First-principles data

| Compound | Space group | Theory | Result |
|---|---|---|---|
| Ni₃Sb | #139 | DFT (r2SCAN) | magnetization M 0.01 μB per atom |
| Pr₃Th₄N₇ (101̄1) surface | #146 | DFT (r2SCAN) | specific surface energy 1.44 J/m² |
| Sr₅Ca₄MgTe₁₀ | #160 | DFT (r2SCAN) | formation energy -1.85 eV atom⁻¹ |
| HfTa₆Al | #200 | DFT-PBEsol | formation energy -0.02 eV atom⁻¹ |